Simulation summary

We ran PET-MAD-S 1.6 (machine-learned potential) on AlInPAs in R3m and found that its volume is 24.3 Å³ per atom.

When a neutral tellurium-on-selenium antisite (3-fold site) in Sb2SeTe2 in P1 (30-atom cell, from the pure elements) is calculated with MACE-MPA-0+D3(BJ) (machine-learned potential), the formation energy is 0.25 eV.

When CuNi in P-6m2 is calculated with GGA-PBE (remark: doubtful), the net magnetic moment is 0.00 μB per atom.

When VHfS4 in P2/m is calculated with PBE+D3(BJ), the volume is 18.8 Å³ per atom.

We ran GGA-PBE on a neutral fluorine vacancy in HfCs2F6 in P-3 (27-atom cell) and found that its net spin moment of the cell is 1 μB and its largest spin moment on one atom is 0.892 μB.

We ran HSE06@PBE on a neutral niobium-on-antimony antisite in Li2SbNbO6 in R3 (40-atom cell) and found that its calculated widest gap near the Fermi level is 4.743 eV and its calculated gap between filled and empty levels is 4.743 eV.

When a neutral gallium-on-indium antisite (site 2 of 4) in AlGaIn4P6 in P1 (36-atom cell, from the pure elements) is calculated with PET-MAD-S 1.6 (machine-learned potential), the formation energy is -0.22 eV.

When a neutral aluminum vacancy (next to 4 As) in Al4PAs3 in Pmm2 (under -2.4% of biaxial strain in the (001) plane, 32-atom cell) is calculated with GGA-PBEsol (remark: doubtful), the net spin moment of the cell is 0.409 μB and the largest spin moment on one atom is 0.036 μB.